DFT results

1. Ca2AgGa5 (Cmcm): DFT (r2SCAN) ρλ along the worst axis 41.1 ×10⁻¹⁶ Ω m²
2. Hf2ZrPt2 (P4/mbm): DFT (r2SCAN) ρλ along the worst axis 23.7 ×10⁻¹⁶ Ω m²
3. Ba2CuAu6Ge (R-3m): DFT (r2SCAN) ρλ along the worst axis 30.2 ×10⁻¹⁶ Ω m²
4. La4SnPTe2 (P2/m): r²SCAN+rVV10 ρλ along the worst axis 34.8 ×10⁻¹⁶ Ω m²
5. Pt2Sb (Cmc21): DFT (r2SCAN) ρλ along the worst axis 19.0 ×10⁻¹⁶ Ω m²
6. Ba5SnCl5 (C2/m): r²SCAN+rVV10 ρλ along the worst axis 80.9 ×10⁻¹⁶ Ω m²
7. Ca2CuAu (P21/m): DFT (r2SCAN) ρλ along the worst axis 21.0 ×10⁻¹⁶ Ω m²
8. Ca4InAl (C2/c): DFT (r2SCAN) ρλ along the worst axis 303 ×10⁻¹⁶ Ω m²
9. Ba3RhZn2 (Pnma): DFT (r2SCAN) ρλ along the worst axis 58.6 ×10⁻¹⁶ Ω m²
10. Y2IrPdIn4 (Amm2): DFT (r2SCAN) ρλ along the worst axis 19.6 ×10⁻¹⁶ Ω m²
11. Ca3Ag4Sn4 (Immm): DFT (r2SCAN) ρλ along the worst axis 104 ×10⁻¹⁶ Ω m²
12. Tc2Al (I4/mmm): DFT (r2SCAN) ρλ along the worst axis 12.8 ×10⁻¹⁶ Ω m²